Calculated properties

formula; space group; system; method; remark; result
MgIr₂Zn₆; R3̄m; (112̄0) facet, 3.6 Å film; HSE06; doubtful: it includes the strain energy of another functional's geometry; surface formation energy 1.1 J m⁻²
Ni₆Zn₂C; P4/mmm; N replacing C, 1 in 4; r2SCAN; -; mean density of states in a window of roughly ±0.4 eV centred on EF 0.596 states/eV per atom
Ag₅Cu₃; I4mm; (100) facet, 9.9 Å film; OFR2; -; calculated bandgap energy 0.0 eV
A15 Nb₃Sn; Pm3̄n; Cu replacing Nb, 1 in 24; MACE-MPA-0 (machine-learned potential); -; substitutional energy 1.1 eV
Ca₄PtAu; P4/mmm; (101) facet, 8.1 Å film; mBEEF; -; WF 2.8 eV
NaHClBr; Cm; -; r2SCAN; -; hole eff. mass (directional harmonic avg.) 1.875 m_0
Ir₅ZnAl₄; P4/mmm; (101) facet, 11.7 Å film; rev-vdW-DF2; -; WF 4.3 eV
Cd₆SSe₄Te; C2; (100) facet, 19.4 Å film; HSE06; -; "average distance from each atom to its closest neighbor 2.613 Å; film thickness (nucleus to nucleus) 17.80 Å; shortest interatomic contact 2.495 Å"